Compound; Symmetry; Case; Functional; Remark; Result
tetragonal ordered Mg0.5Zn0.5Se; P-4m2; point defect Sb_Mg, ordered phase of the alloy; G0W0 from r2SCAN + r2SCAN+rVV10 relaxation energies; "the host's gap may be too narrow; not converged with the cell's size; not checked against measurements"; "(1+/2+) CTL above the VBM 0.88 eV; (0/1+) CTL above the VBM 2.42 eV; (1-/0) CTL above the VBM 3.08 eV"
cubic ordered ZnSe0.25S0.75; P-43m; point defect Sn_Se, ordered phase of the alloy; DD-RSH-CAM; -; "(2-/1-) CTL above the VBM 3.21 eV; (2-/1-) CTL below the CBM 0.50 eV"
monoclinic tungstic oxide; P2_1/c; point defect Ni_i; r2SCAN with HSE06 band edges; "a lower state may be missing; less sure for a partly filled d or f shell; the host's gap is unsure"; "(3+/4+) CTL above the VBM 0.74 eV; (3+/4+) CTL below the CBM 2.36 eV; (2+/3+) CTL above the VBM 1.50 eV; (2+/3+) CTL below the CBM 1.61 eV"
cubic zinc(II) selenide; -; point defect V_Se, N↑ − N↓ equivalent to 0 μB at q = +2 and 1 μB at q = +1; hybrid DFT (HSE06); one charge is never the lowest (negative U); "(1+/2+) CTL above the VBM 1.89 eV; (1+/2+) CTL below the CBM 0.53 eV"
m-zirconium oxide; -; point defect Ir_Zr, N↑ − N↓ equivalent to 1 μB at q = -2 and 0 μB at q = -3; DD-r2SCAN; one charge is never the lowest (negative U); "(3-/2-) CTL above the VBM 4.40 eV; (3-/2-) CTL below the CBM 1.61 eV"
Al7BN8; Cm; Ir on B's site, an ordered alloy; DD-RSH-CAM; "spin-orbit coupling matters here, and is left out; less sure for a partly filled d or f shell"; "(2-/1-) CTL above the VBM 4.50 eV; (2-/1-) CTL below the CBM 1.40 eV; (3-/2-) CTL above the VBM 5.12 eV; (3-/2-) CTL below the CBM 0.77 eV"
γ-indium(II) selenide; R3m; point defect Pd_i; DD-RSH-CAM; "a lower state may be missing; less sure for a partly filled d or f shell; this method missed its lab check"; "(0/1+) CTL above the VBM 0.21 eV; (0/1+) CTL below the CBM 1.23 eV"
wurtzite gallium(III) nitride; -; Sc_Ga–N_i complex, N↑ − N↓ equivalent to 1 μB at q = 0 and 0 μB at q = -1; HISS; this method missed its lab check; "(1-/0) CTL above the VBM 2.85 eV; (1-/0) CTL below the CBM 1.21 eV"